Al substituting for Si (site 6 of 8) in SnSi2 (space group P3m1) (1 in 32) was studied in PET-OMat-S (machine-learned potential), where its substitutional energy equals 0.04 eV. Sr3As4 (space group Fdd2) was studied in rev-vdW-DF2 (remark: doubtful: it includes the strain energy of another functional's geometry), where its formation energy per atom equals -0.97 eV/atom. Within PBE, tetragonal WSi2 (space group I4/mmm) is found to have a density of states within about 0.2 eV of the Fermi energy of 0.091 states/eV per atom. Within PBEsol, FeB-type titanium monosilicide (space group No. 62) is found to have a density of states within about 0.4 eV of the Fermi energy of 0.402 states/eV per atom. A 2D sheet of NbSe₂ (niobium diselenide) (space group No. 194) (2-layer) was studied in r²SCAN, where its density of states within about 0.2 eV of the Fermi energy equals 0.871 states/eV per atom. In2Ga4AlAuSb8 (space group Cm) was studied in PBE, where its volume per atom equals 31.6 Å³/atom. Within LAK, PdPtSi (space group No. 189) is found to have a calculated bandgap energy of 0.00 eV. Within PBEsol, the (10-10) surface of Hf2CN (space group R-3m) (5.5 Å film) is found to have a WF of 4.20 eV. Within PBE, AuAl (010) (space group No. 11) (7.0 Å thick) is found to have a WF of 4.22 eV. An In-for-Si substitution (5-fold site) in LaPt₂Si₂ (space group No. 67) (1 out of 12) was studied in r²SCAN, where its density of states within about 0.4 eV of the Fermi energy equals 0.436 states/eV per atom. The (11-20) surface of BAlN2 (space group P3m1) (8.6 Å film) was studied in PBE+D3(BJ), where its ionization potential equals 5.11 eV. The (10-10) surface of Ta2NbC3 (space group P-3m1) (8.1 Å film) was studied in PBE, where its calculated bandgap energy equals 0.00 eV.